Computed values

- the gas-phase ligand exchange Rh(CH3)2Cl + Al(CH3)3 → Rh(CH3)3 + Al(CH3)2Cl: ωB97X-D3(BJ) entropy of reaction at 298 K and 1 bar -8.6 J/(mol K), change in zero-point energy on reaction 2.9 kJ/mol
- gas-phase reaction Zn(Me-amd)2 + H2O → Zn(OH)(Me-amd) + HMe-amd, Me-amd: N,N'-dimethylacetamidinato: PBE0-D3(BJ) (remark: not checked against measurements) reaction entropy at 298 K and 1 bar 45 J/(mol K)
- gas-phase exchange reaction Sb(N(CH3)2)3 + SiH2Cl2 → Sb(N(CH3)2)2Cl + SiH2ClN(CH3)2: ωB97X-D3(BJ) entropy of reaction at 298 K and 1 bar 19.1 J/(mol K), change in zero-point energy on reaction 2.6 kJ/mol
- gas-phase reaction Hf(CH3O)(MeCp)2(CH3) + Si(O)(OSiH3)2 → Hf(OSi(OSiH3)2(cyclo[C(CH3)CHCHCHCH]))(CH3O)(MeCp)(CH3), second reactant: a molecular model of a silanone, which is an Si=O; surface modeled: silica: ωB97X-D3(BJ) entropy of reaction at 298 K and 1 bar -184.0 J/(mol K), change in zero-point energy on reaction 1.4 kJ/mol
- the gas-phase ligand exchange IrF6 + SiH2I2 → IrF5I + SiH2FI: ωB97X-D3(BJ) entropy of reaction at 298 K and 1 bar 29.7 J/(mol K)
- homogeneous gas-phase protolytic reaction between WF6 and PH3 producing W(PH2)F5 and HF: ωB97X-D3(BJ) entropy of reaction at 298 K and 1 bar 21.9 J/(mol K), change in zero-point energy on reaction 1.9 kJ/mol
- gas-phase formation of WBr4Cl and SiBrCl3 from WBr5 and SiCl4 via ligand exchange: ωB97X-D3(BJ) entropy of reaction at 298 K and 1 bar 13.7 J/(mol K), change in zero-point energy on reaction -0.1 kJ/mol
- gas-phase reaction Hf(CH3)2Cp2 + SiCl(OSiH3)3 → Hf(CH3)Cp2Cl + Si(CH3)(OSiH3)3, second reactant: a molecular model of a chloride; surface modeled: silica: ωB97X-D3(BJ) entropy of reaction at 298 K and 1 bar -15.2 J/(mol K)
- gas-phase abstraction Ru(chd)(CO)3 + O → Ru(cyclo[CH2CHCHCHCHCH])(CO)3 + OH, chd: 1,3-cyclohexadiene: ωB97X-D3(BJ) entropy of reaction at 298 K and 1 bar 44.2 J/(mol K), change in zero-point energy on reaction -15.2 kJ/mol
- gas-phase ligand exchange Rh(Me-amd)(CO)2 + Zn(C2H5)2 → Rh(C2H5)(CO)2 + Zn(Me-amd)(C2H5), Me-amd: N,N'-dimethylacetamidinate: ωB97X-D3(BJ) entropy of reaction at 298 K and 1 bar 0.3 J/(mol K), change in zero-point energy on reaction -3.8 kJ/mol
- the gas-phase protolysis Mo(CH2CHCH2)4 + CH3OH → Mo(CH2CHCH2)3(CH3O) + CH3CHCH2: ωB97X-D3(BJ) entropy of reaction at 298 K and 1 bar 53.2 J/(mol K), change in zero-point energy on reaction -10.4 kJ/mol
- abstraction SiH2Cl2(g) + F(g) → SiHCl2(g) + HF(g): ωB97X-D3(BJ) entropy of reaction at 298 K and 1 bar 24.8 J/(mol K), change in zero-point energy on reaction -0.6 kJ/mol
- gas-phase formation of SiCl3CH3 and GaH(CH3)2 from SiHCl3 and Ga(CH3)3 via ligand exchange: ωB97X-D3(BJ) entropy of reaction at 298 K and 1 bar -4.3 J/(mol K), change in zero-point energy on reaction -1.3 kJ/mol
- gas-phase reaction of Pt(CH3)2(COD) and AlI3 yielding Pt(CH3)(COD)I and Al(CH3)I2, cod: 1,5-cyclooctadiene: ωB97X-D3(BJ) entropy of reaction at 298 K and 1 bar 27.3 J/(mol K), change in zero-point energy on reaction -1.3 kJ/mol
- gas-phase reaction Hf(MeCp)2(CH3)2 + SiH(NH2)3 → HfH(MeCp)(CH3)2 + Si(NH2)3(cyclo[C(CH3)CHCHCHCH]), second reactant: a molecular model of a hydride on nitride; surface modeled: silicon nitride: ωB97X-D3(BJ) entropy of reaction at 298 K and 1 bar 59.0 J/(mol K), change in zero-point energy on reaction -16.1 kJ/mol
- W(CH2)(CH3)5 + NH3 abstraction channel of the gas-phase W(CH3)6 + NH2 reaction: ωB97X-D3(BJ) (remark: a species has a lower, rearranged form) entropy of reaction at 298 K and 1 bar 22.5 J/(mol K), change in zero-point energy on reaction 2.2 kJ/mol